## hydroxylated (-111) surface of monoclinic HfO2 with 2.3 terminal and 2.3 bridging OH groups per nm², surface Hf atom (bonded to 6 O, and to O of the adsorbate; 1.8 Å below the adsorbate-free surface's top heavy atom) beside intact adsorbed MeOH, θ = 0.76 nm⁻²
r²SCAN ΔSCF on r²SCAN+rVV10 geometries results
remark: its lab check passed, but had no case like this; its calibration, in a metal, may not carry over; less sure for a transition metal in a compound
Hf 4f7/2 BE (vs. E_vac of the adsorbate-free surface, one-point calibration to experiment): 21.50 eV

## (001) silicon with HfO2 over an interlayer of SiO2, mean line of the regular O atoms inside the amorphous SiO2 on the channel's upper face in a stack
PBEsol on HSE06 geometries results
remark: one small model of the interface
standard deviation of the initial-state O 1s core-level shift across atoms: 0.16 eV

## bare Ru(0001), Hf atom (bonded to 4 I, and to 3 Ru of the surface) of intact adsorbed HfI4, coverage 0.99 per nm²
r²SCAN ΔSCF on r²SCAN+rVV10 geometries results
remark: its lab check passed, but had no case like this; partly dissociated, with a bond stretched by over 18%; its calibration, in a metal, may not carry over; less sure for a transition metal in a compound
Hf 4f7/2 core-level binding energy relative to EF (calibrated against one experimental peak): 15.11 eV

## gas-phase dissociation Ir(PMe3)⁻ → Ir⁻ + PMe3
ωB97M-V//ωB97X-D3(BJ) results
remark: not checked against measurements; unsure, as CCSD(T) disagrees; a ground state's spin is unsure; more diffuse functions might bind the anion more; the ion is at best metastable
dissociation energy at 0 K: 0.99 eV

## non-crystalline SiO2 of normal mass density from a bond-switching simulation, reaction Si-O + HF → Si-F + H-O of one molecule with one Si-O bond, one site chosen for a low-lying TS, d(Si–O) = 1.64 Å, ∠Si–O–Si = 129°, 4 O on the attacked Si, 2 Si on the leaving O
PBE0-D3(BJ) on r²SCAN+rVV10 geometries results
remark: not checked against measurements; the glass is a bond-switching model
energy of the pre-reaction complex relative to the gas-phase molecule and the bare glass: -0.49 eV

## 3C-SiC (F-43m), N on C's site, in the growth that favours it most, with chemical potentials relative to the elements of -2.23 eV for N and -0.59 eV for C
r²SCAN with HSE06 band edges results
remark: not checked against measurements
defect formation energy ΔHD,q (q = +1, EF = EV): -1.24 eV
formation energy (EF = Eg/2): -0.13 eV

## HNMe2 adsorbed on bare α-MoO3(010), molecular adsorption, coverage 0.77 nm⁻²
HSE06-D3//r²SCAN+rVV10 results
remark: the gap nearly closes, so it's sensitive to the cell and method
binding energy to the surface (negative if bound): -0.18 eV

## TiO2 in the anatase structure, (100) film at +3% biaxial strain, space group Imma, the ideal anatase cell's axes
DFT (LDA) results
remark: the same calculation in r2SCAN+rVV10 missed its lab check; r2SCAN+rVV10 missed a lab check of how strain shifts anatase's soft mode
soft-mode frequency (E ∥ a): 290 1/cm
b-axis soft-mode frequency: 166 1/cm
soft-mode frequency ωs in the c direction: 327 1/cm
soft-mode share of the a-axis lattice permittivity: 0.60
ratio of the soft-mode dielectric strength to the ionic permittivity along b: 0.94
relative weight of the soft mode in the phonon part of the permittivity (E ∥ c): 0.98

## bromine-passivated Si(100)-2×1 surface with a single Br on every dimer atom, surface Br atom (bonded to Si; level with the surface's top heavy atom; one of 8 alike)
r²SCAN+rVV10 results
interatomic distance between bonded Br and Si atoms: 2.22 angstrom

## e + SiCl2(OH2) → Cl + SiCl(OH2)+ + 2e (dissociative ionization, gas phase)
ωB97M-V//ωB97X-D3(BJ) results
remark: not checked against measurements
thermodynamic threshold energy at 0 K: 10.65 eV

## HCOOH* + Cl* → HCOO* + HCl* step on the (110) surface of W
harmonic transition-state theory on rev-vdW-DF2 results
remark: this method missed its lab check on barriers; a lower path, on which other bonds change too, may exist
log₁₀(k1/s⁻¹), forward step, per site with θ = 1 for each adsorbed reactant, T = 200 °C: -0.9
log₁₀(k1/s⁻¹), forward step, per site with θ = 1 for each adsorbed reactant, T = 300 °C: 1.7
log₁₀(k1/s⁻¹), forward step, per site with θ = 1 for each adsorbed reactant, T = 400 °C: 3.5
base-10 logarithm of the per-site reverse rate constant in s⁻¹ at 300 °C and unit coverages: 10.4

## tantalum (Ta) (P42/mnm, #136), interstitial Cu diffusion
optB86b-vdW on r²SCAN geometries results
remark: not checked against measurements
formation energy of the highest transition state for Cu migration, referenced to bulk Cu: 3.29 eV